Computed values

Task: estimate the AM05 result for a neutral O vacancy (2-fold site) in a sheet of Mo2WO8 (33 atoms/cell) (remark: doubtful).
Answer: work function φ 5.85 eV

Task: estimate the DFT (PBEsol) result for In2Pd (space group Fddd).
Answer: Debye temperature derived from elastic moduli 247.3 K